Computed values

Zr5Ir3 in P63/mcm, Rh substituting for Ir, 1 in 12
functional: r2SCAN meta-GGA
substitutional energy: 0.41 eV

MnNa₂NiO₄ in No. 10
functional: r2SCAN meta-GGA
a-axis length: 5.162 angstrom
unit cell dimension b: 2.948 angstrom
cell parameter along the c axis: 5.508 angstrom

Zn2SnSe4 in P-42m, neutral Sn interstitial, 28-atom cell
functional: HSE06 hybrid DFT
calculated largest energy gap near the Fermi level: 0.564 eV
calculated occupied-unoccupied gap: 0.564 eV

(110) BaCrF₈Sr₂ surface in No. 2, 10.6 Å film
functional: MS1
largest single-site spin moment (m_max): 3.717 μ_B

(110) CuIrPdTi surface in No. 216, 8.5 Å film
functional: r2SCAN+SOC
remark: doubtful: it includes the strain energy of another functional's geometry
γ_surf: 2.06 J m-2

(100) C₂MoU surface in No. 62, 11.2 Å film
functional: SCAN+rVV10
density of electronic states g(E) within roughly 0.2 eV on either side of the Fermi level: 1.175 states/eV per atom

AlAs₃Ga₃P in No. 7, neutral As vacancy (next to 2 Al and 2 Ga), 32-atom cell, from the pure elements
functional: LAK
remark: doubtful: it includes the strain energy of another functional's geometry
defect formation enthalpy ΔHf: 2.57 eV

La2ZnSi in P21/m
functional: DFT (PBEsol)
formation energy from the elements: -0.51 eV per atom

Cl₂CsCu₂I in No. 11
functional: PBE0
calculated largest energy gap near the Fermi level: 4.249 eV
calculated occupied-unoccupied gap: 4.249 eV

Ir₃Si, (101) thin film, about 11 Å thick, with Pt for the outermost Ir
functional: optB88-vdW
remark: doubtful: the average over energy may be far from the value at the Fermi level itself, and can even change the other way
density of electronic states g(E) within roughly 0.2 eV on either side of the Fermi level: 0.803 states/eV per atom

LaSiZr in No. 129
functional: PET-MAD-S 1.6 (machine-learned potential)
formation energy from the elements: -0.68 eV per atom

AuC₂SiTa₄ in No. 187
functional: HSE06 hybrid DFT
remark: doubtful: it includes the strain energy of another functional's geometry
formation energy from the elements: -0.58 eV per atom